Formula  Space group  System  Functional  Remark  Result
Nb2RuAl3  P6_3/mmc  -  HSE06  -  enthalpy of formation -0.57 eV/atom
Ti2Ru3Sb2 (11-20)  R3m  8.7-Å-thick slab  r²SCAN  -  E_vac − EF 4.05 eV
Mn6CoPt  P4/mmm  -  PBEsol  doubtful  DOS within ~0.4 eV of EF 0.871 states/eV per atom; spin polarisation near the Fermi level -6.31 %; maximum spin magnetic moment on a single atom 2.588 μ_B
Be12W  I4/mmm  neutral interstitial hydrogen atom (H_i), tungsten-rich, 52 atoms/cell  MS1  doubtful: it includes the strain energy of another functional's geometry  defect formation energy 1.00 eV
PbAt2  R-3m  2D sheet, 1L  HISS+SOC  -  theoretical lowest direct bandgap 1.627 eV
Cs2Ga2As2O (110)  C2/m  3.8-Å-thick slab  r²SCAN+D4  -  VBM depth below vacuum 3.20 eV
Sc2InN  -  film, in (10-10) orientation,, ca. 14 Å thick, in the ordered crystal's own setting, outermost In sites occupied by Tl  HSE06  -  DOS within ~0.2 eV of EF 0.487 states/eV per atom
Sc3CoIn  P63/mmc  (10-10) surface, 17.7 Å film  r²SCAN  -  DOS within ~0.2 eV of EF 0.762 states/eV per atom